First-principles data

compound; symmetry; system; method; result
LaYSc₂Au₄Ga₄; C2/m, No. 12; -; r2SCAN+SOC; theoretical band gap 0.0 eV
InGaSe₂I₂; Cm, No. 8; +1.5% biaxial strain parallel to (010); HSE06+D3(BJ); "theoretical minimum direct band gap 2.032 eV; strain energy Es 1.638 meV/atom; mean biaxial stress (tension positive) 0.530 GPa"